PdMnFe6B4 (Amm2) was studied in PET-OMat-S (machine-learned potential), where its shear modulus (Hill average) equals 102.8 GPa, its Young's modulus (Hill average) equals 262.4 GPa, its highest zone-centre vibration of the computed cell equals 536.4 cm⁻¹, its energy of mixing from Fe3MnB2 and Fe3PdB2 in the Fmm2 structure equals -5.580 meV/atom, its Poisson's ratio (Hill average) equals 0.277 and its longitudinal speed of sound in a polycrystal equals 6.520 km/s.
TlNaS2 (P-6m2) was studied in SCAN (remark: doubtful: it includes the strain energy of another functional's geometry), where its energy of formation equals -0.6 eV/atom.
Within DFT (PBEsol), cubic CaSiO3 perovskite (Pm-3m) (+2% uniaxial strain along [001]) is found to have a static permittivity of 23. Experimentally, unstrained CaSiO3 (pseudo-wollastonite (α)) has a static permittivity of 6.82 (ceramic, microwave frequency).
OsCs2O2F4 (C2/m) (uniaxial strain ∥ [001]: -1.2%) was studied in HSE06 hybrid DFT, where its calculated band gap equals 3.2 eV.
Cu2MgCa3 (P4/mmm) (-0.5% (100) biaxial strain) was studied in PET-OMat-S (machine-learned potential), where its volume equals 25 Å³/atom.
Within HSE06 hybrid DFT, In4NP2Sb (P3m1) (remark: without LO-TO splitting) is found to have a top optical phonon of 531 cm-1.
HgGa4P4Se (R3m) was studied in DFT (PBEsol), where its volume equals 21 Å³/atom.
VLiBeO4 (I-4) (+0.75% (100) biaxial strain) was studied in optB88-vdW, where its energy relative to the unstrained cell equals 0.228 meV/atom and its mean in-plane stress, positive in tension equals 0.908 GPa.
Within r²SCAN-L, ZnRh2Ti (Pmmm) is found to have an energy of formation of -0.7 eV/atom.
Within DFT (PBEsol), MoV2Nb2Ta (Cmmm) is found to have a density of states within about 0.2 eV of the Fermi level of 1.336 states/eV per atom, a shear modulus (Hill average) of 55.31 GPa, a Young's modulus (Hill average) of 152.1 GPa, a Poisson's ratio (Hill average) of 0.374, a longitudinal speed of sound in a polycrystal of 5.263 km/s and a transverse speed of sound in a polycrystal of 2.357 km/s.
Ge2Sn5Si (Cmm2) (+3% biaxial strain in the (001) plane, other dimensions held) was studied in DFT-LDA, where its density of states within about 0.2 eV of the Fermi level equals 0.140 states/eV per atom.
Al2CTe (P-4m2) was studied in mBEEF, where its volume equals 19 Å³/atom.
Within rVV10, AlGa2Te3 (C2/m) (uniaxial ε_[010] = +2.4%, ε⊥ = 0) is found to have an energy relative to the unstrained cell of 3.639 meV/atom and a uniaxial stress, positive in tension of 1.494 GPa.
La3As2P (P-3m1) was studied in HSEsol, where its lowest optical phonon at the zone centre (negative if imaginary) equals 83.99 cm⁻¹.
Within r²SCAN+D4, ZnMgHgS3 (Cm) is found to have a volume of 22 Å³/atom.
Within r2SCAN meta-GGA, AuPd2V (P4/mmm) (uniaxial strain ∥ [100]: -0.75%) (remark: without LO-TO splitting) is found to have a top optical phonon of 279 cm-1.
Cu4Au2Pt (I4/mmm) was studied in DFT (PBEsol), where its energy of formation equals 0.0 eV/atom.
IrGeSe4 (P-1) was studied in HSE06+D3(BJ), where its volume equals 20 Å³/atom.
CsTiO6Cl (P312) (+1.2% biaxial strain in the (0001) plane) was studied in r²SCAN-L, where its calculated smallest direct gap equals 1.257 eV.
Within DFT (PBEsol), MgPd2Zr (Fm-3m) (remark: doubtful) is found to have a mean Fermi velocity of 5.491 10⁵ m/s.
B5As2Sb3 (Imm2) was studied in DFT-LDA, where its energy of formation equals 0.2 eV/atom.
RhAsSe (P2_13) was studied in r²SCAN+D3(BJ)-ATM, where its static permittivity equals 22.
AlGaRu2 (Fm-3m) (in the Co2GaAl lattice) was studied in r2SCAN meta-GGA, where its density of states within about 0.2 eV of the Fermi level equals 0.632 states/eV per atom and its mean Fermi velocity equals 6.191 10⁵ m/s.
SnBaSc2O6 (R3) (in the Sc2PbSnO6 lattice) was studied in r2SCAN meta-GGA, where its lowest optical phonon at the zone centre (negative if imaginary) equals 113.9 cm⁻¹, its mean electronic relative permittivity equals 4.269, its long-wavelength refractive index (mean over directions) equals 2.066 and its birefringence (extraordinary less ordinary index) equals -0.069.